## AgRb3 (P2_1/m), spin-orbit: if heavy
linear response in r2SCAN results
r2SCAN electron-phonon coupling constant λ including any spin-orbit correction: 0.13